Simulation summary

- CH₃CH₂O adsorbed on Ru(0001) with a precoverage of 9.8 CO nm⁻², supercell area of 1.02 nm²: rev-vdW-DF2 closest O(ads)–Ru(surf) contact 2.12 Å, largest C-H bond length inside the adsorbate 1.11 Å, C–C bond length in the adsorbate 1.53 Å, d_C–O of the adsorbed species 1.47 Å